{"compound": "zircon-type ZrSiO4", "method": "r2SCAN+rVV10", "work of adhesion to Al(111) by r2SCAN+rVV10 [J/m²]": 1.17, "energy of the interface with Al(111) by r2SCAN+rVV10 [J/m²]": 1.56, "wetting ratio with Al(111) by r2SCAN+rVV10": 0.532}
{"compound": "TbAl2Ge2", "space_group": "No. 164", "method": "r2SCAN+rVV10", "work of adhesion to Al(111) by r2SCAN+rVV10 [J/m²]": 1.38, "energy of the interface with Al(111) by r2SCAN+rVV10 [J/m²]": 0.62, "wetting ratio with Al(111) by r2SCAN+rVV10": 0.627}
{"compound": "Zr3Al", "space_group": "No. 221", "method": "r2SCAN+rVV10", "work of adhesion to Al(111) by r2SCAN+rVV10 [J/m²]": 3.06, "energy of the interface with Al(111) by r2SCAN+rVV10 [J/m²]": 0.05, "wetting ratio with Al(111) by r2SCAN+rVV10": 1.394}